DFT results

Calculations on MgNH (P4/nmm, no. 129) with r²SCAN yield a m<sub>h</sub>* along the heaviest direction of 2.62 m₀, a m*<sub>DOS</sub>,h of 4.22 m₀, an energy separation between the highest and second-highest valence bands at the VBM k-point of 0.00 eV and a closest approach in energy of the top valence band to the next lower band around the VBM of 0.00 eV.
Calculations on galena (PbS) with r2SCAN+rVV10 yield a m<sub>h</sub>* along the heaviest direction of 0.16 m₀, an energy separation between the highest and second-highest valence bands at the VBM k-point of 1.92 eV, a minimum energy separation to the next conduction band for states near the CBM of 1.50 eV and a closest approach in energy of the top valence band to the next lower band around the VBM of 1.82 eV. When it is measured, the hole mass is 0.1 m_e.